| Compound | Case | Theory | Remark | Energy change on segregation from an interstitial site in bulk TiSi2 (negative if energetically favourable) [eV] |
|---|---|---|---|---|
| interstitial B at the metastable form of the coincidence interface of C54 TiSi2(001) with N-terminated wurtzite AlN(000-1) | most stable interstitial site, one solute atom per 0.79 nm², matched at 4:9 surface cells, rotated by 0.1°, AlN strained by 2.5% and 1.9%, with a the shortest axis and c the longest | DFT (r2SCAN) | not checked against measurements; an idealized interface, with no sites tried inside the AlN; the clean interface may be only metastable | -1.11 |